AlAg₂BS₄ in I4̄, tetragonal by GGA-PBEsol → bulk elastic modulus 88 GPa
FeNi5 in P4/mmm by optB88-vdW → V/N 10.9 A^3/atom
In₃AlAsSb₃ in Pmm2, orthorhombic by LDA → V/N 30.3 A^3/atom
TiSi₂S₆ in P3̄1m, trigonal by GGA-PBEsol → lowest zone-center optical phonon frequency (negative if imaginary) 159.6 cm^-1
Cu₃Rh₂Mo₃ in Amm2, orthorhombic by LDA → density of states N(E) averaged over approximately E_F ± 0.2 eV 1.074 states/eV per atom
Cu₇Ag in P4/mmm, tetragonal by GGA-PBEsol → c33 185.4 GPa, c44 87.53 GPa, polycrystalline Poisson's ratio ν (Hill average) 0.344, longitudinal wave velocity of the polycrystalline aggregate 4.944 km/s, transverse wave speed c_T in a polycrystalline solid 2.410 km/s, θ_D from elastic constants 351.9 K
Au₅Pd₃Pt₄ in Cm, monoclinic by r²SCAN (remark: doubtful) → mixing energy relative to PtPd₂ and PtAu₂ in the P3̄m1 structure -32.52 meV per atom
ZnPt₄ in I4/m, tetragonal by optB86b-vdW → V/N 15.1 A^3/atom
GaHfS in P4/nmm, tetragonal by r²SCAN → bulk resistivity × MFP, c direction 86.83 10⁻¹⁶ Ω m²
Ta₂AlLuO₈ in Cmmm, orthorhombic by GGA-PBEsol → electron effective mass m* 1.16 m0
ZnHg₂CdTe₄ in Pmm2, orthorhombic by r²SCAN → harmonic average of the effective mass of holes over crystal directions 0.102 m0
Sc3HfSn2N2 in P3m1 by HSE → density of states N(E) averaged over approximately E_F ± 0.2 eV 0.293 states/eV per atom
VMo2AlN4 in P3m1 by AM05 → calculated energy gap 0.00 eV
Sn2Ge2Se3Te in Pm by rVV10 (remark: without LO-TO splitting) → ω_max(Γ) 192 cm^-1
Ru₄LaCaP₄ in Cmmm, orthorhombic by r²SCAN-L → V/N 17.4 A^3/atom
MgCdZnO3 in P3m1, at 5 GPa by GGA-PBEsol (remark: without LO-TO splitting) → ω_max(Γ) 628 cm^-1
AgKCsSb in P2₁/m, monoclinic, -3.6% biaxial strain in the (001) plane by DD-r²SCANH → calculated energy gap 1.91 eV
AuTa₄ in Fmmm, orthorhombic, -2% biaxial strain in the (010) plane by GGA-PBEsol → V/N 17.1 A^3/atom
Li2Ga2Se3Te in C2 by SCAN0 → calculated minimum vertical band gap 3.786 eV
GaMnInF₆ in P312, trigonal by PBEsol+DMFT → calculated energy gap 4.16 eV
Rh₃RuMo₂Si₂ in I4mm, tetragonal by PET-OMat-S (machine-learned potential) → G_Hill 127.7 GPa, isotropic Young's modulus in the Voigt–Reuss–Hill (VRH) scheme 326.0 GPa, max. Γ phonon freq. (computed cell) 367.6 cm^-1, polycrystalline Poisson's ratio ν (Hill average) 0.276, longitudinal wave velocity of the polycrystalline aggregate 6.448 km/s, transverse wave speed c_T in a polycrystalline solid 3.584 km/s
magnesium metasilicate in R32, rhombohedral by r²SCAN+D3(BJ)-ATM → harmonic average of the effective mass of holes over crystal directions 2.794 m0
GaPOS3 in P1 by GW (G₀W₀@HSE06) → calculated minimum vertical band gap 5.288 eV
CdNa₂SiSe₂Te₂ in C2, monoclinic by r²SCAN → heat of formation -0.74 eV atom⁻¹